Calculated properties

Calculations on a free-standing (001) slab of nonpolar orthorhombic (Pbcn) Hf0.5Zr0.5O2 with 4 cation layers (orientation given in the axes of a 5.0 × 5.7 × 5.2 Å cell, Hf planes alternating with Zr planes, both faces clean) with r²SCAN+rVV10 (remark: not checked against measurements) yield an avg. bond length of surface O (CN = 2) of 1.97 angstrom, an average Bader charge of surface O_2c of -1.26 e, an avg. bond length of surface O (CN = 3) of 2.15 angstrom and an average Bader charge of surface O_3c of -1.37 e.
Calculations on B_Ta in Ta(110) (site depth 4.6 Å) with rev-vdW-DF2 yield a z(B) − z(top atoms of clean surface) of -4.31 angstrom, an off-site displacement of B of 0.54 angstrom, a shortest B–Ta distance of 2.49 angstrom, a q_Bader(B) of -1.07 e and a maximum host-atom displacement of 0.19 angstrom.